According to PBE+D3(BJ), NiTa$_{2}$P$_{3}$F$_{3}$ in Cm, #8 has a mean distance from the Ni site to its 2 nearest neighbours of 2.227 Å.